Simulation summary

crystal, symmetry, theory, result
SnGeC, F222, DFT (LDA), computed energy gap 0.00 eV
La3NOSeS, Cm, SevenNet-0 (machine-learned potential), transverse elastic wave velocity in the polycrystal 2.127 km s⁻¹; θD^el 245.6 K